Calculated properties

formula  symmetry  case  theory  remark  result
Mn2CoGa  F-43m, cubic  substitutional copper on the cobalt site, substituted fraction x = 1/8  GGA-PBEsol  doubtful  density of states within about 0.4 eV of the Fermi energy 0.564 states/eV per atom; spin polarization near the Fermi level 38.23 %; total spin moment per cell 14.95 μ_B; highest spin magnetic moment among all atomic sites 2.604 μ_B
LiAgLu2Te4  P2/m  -  optB88-vdW  doubtful: it includes the strain energy of another functional's geometry  formation energy referenced to the P-3m1 phases of LiLuTe2 and AgLuTe2 2.197 meV/atom
Ag2Al  C2/c, monoclinic  -  vdW-DF2  -  density of states within about 0.2 eV of the Fermi energy 0.302 states/eV per atom
Ba2SrS3 (10-10) surface  P-3m1, trigonal  15.2 Å thin film  HSEsol  -  calculated minimum vertical band gap 2.331 eV
Hf2Ge  I4/mcm, tetragonal  substitutional cadmium on the germanium site, substituted fraction x = 1/8  PET-OMat-S (machine-learned potential)  -  substitutional energy 2.51 eV
Ga5N3Se2S  Pmm2, orthorhombic  -  MS2  doubtful: it includes the strain energy of another functional's geometry  E_f -0.36 eV atom⁻¹
ZnB2CrO6  R-3, rhombohedral  neutral chromium vacancy, 40-atom supercell, referenced to the pure elements  r²SCAN  -  formation energy 11.73 eV
Ag2CdGeSe2Te2 (110) surface  Fmm2, orthorhombic  15.3 Å thin film  MACE-MPA-0+D3(BJ) (machine-learned potential)  -  E_surf 0.51 J m-2
Sc5Sb4S (110) surface  I4/mmm, tetragonal  11.4 Å thin film  HSE06  -  calculated VBM–CBM gap 0.00 eV
Nb4AlC2P  P-6m2, hexagonal  substitutional mercury on the aluminum site, substituted fraction x = 1/4  HSE06  -  density of states within about 0.4 eV of the Fermi energy 0.315 states/eV per atom
Be3ZnCd2Se3Te3  P31m, trigonal  -  MACE-MPA-0 (machine-learned potential)  -  K_0 55 GPa
TaTiCo6  Pmm2  -  SevenNet-0 (machine-learned potential)  doubtful: it relaxed to a cell whose proportions differ from the given one's by over 8%  E_f -0.25 eV atom⁻¹
HfZr2Tl6Ga3  Fmmm, orthorhombic  -  r²SCAN  -  E_f -0.01 eV atom⁻¹
ordered CdI0.25Br1.75  Pm, monoclinic  -  rVV10  doubtful: it relaxed to a cell whose proportions differ from the given one's by over 8%  E_f -1.10 eV atom⁻¹
Y2FePt3Si4  C222, orthorhombic  substitutional lanthanum on the yttrium site, substituted fraction x = 1/6  HSE06  -  substitutional energy 0.18 eV
Ta2Nb2Mn  I4/mmm, tetragonal  -  TM  doubtful: it includes the strain energy of another functional's geometry  E_f -0.08 eV atom⁻¹
alpha-SnO  -  -  r2SCAN+rVV10  -  density of states within about 0.4 eV of the Fermi energy 0.041 states/eV per atom
RbTlCdSe2  C2/m  As substituting for Se (3-fold site), 1 in 12  r²SCAN  -  substitutional energy 2.07 eV
LaPt2Zn2  P4/mmm, tetragonal  neutral zinc interstitial, 30-atom simulation cell  r2SCAN+SOC  -  density of states within about 0.4 eV of the Fermi energy 0.460 states/eV per atom
InHBr  C2/m  (001) surface, 17.9 Å film  HSE03  -  electron affinity 2.77 eV
C15 NbCo2  Fd-3m  Pb substituting for Nb, 1 in 8  r²SCAN  -  substitutional energy 1.57 eV
PdAuIn2 (110) surface  P4/mmm, tetragonal  9.4 Å thin film  GGA-PBEsol  -  E_surf 0.69 J m-2
Cu2AgSn3Sb3  R3, rhombohedral  -  optB88-vdW  -  average volume per atom 24.6 Å3/atom
Y8Ag2Ga  -  (100)-cut slab, thickness: approx. 8 Å, indexing: ordered cell, substitution: Li for outermost Ag  LDA  -  calculated VBM–CBM gap 0.00 eV